Simulation summary

[r2SCAN] L12 Al3Sc Σ5 (310)[001] STGB containing Mg substituted for Sc, 0.95 solutes per nm² of boundary: minimum Mg–Al separation = 2.93 Å, minimum Mg–Sc separation = 3.29 Å, increase in normal expansion over the pure, solute-free grain boundary = -0.03 Å